First-principles data

crystal & symmetry & case & functional & remark & result \\
\hline
ordered Ga₀.₆₂₅Al₀.₃₇₅Se₀.₅S₀.₅ & P3m1 & neutral Ga on the S site (site 2 of 4), 48-atom cell & rVV10 & - & calculated largest gap near EF 0.236 eV; calculated highest occupied to lowest unoccupied eigenvalue gap 0.000 eV \\
LaCu2GaSn & P4/nmm & (100) surface, 8.7 Å film & r2SCAN & doubtful: the cells may differ in a second way, such as a distortion that only some of them made, so their differences needn't come from the stated change & vacuum work function 4.02 eV \\